Simulation summary

ordered Li4Au2GaAs0.5P0.5 [Pm] by DFT (PBE) (remark: doubtful: it includes the strain energy of another functional's geometry) → energy of mixing from Li4Au2GaAs and Li4Au2GaP in the R3m structure 0.594 meV/atom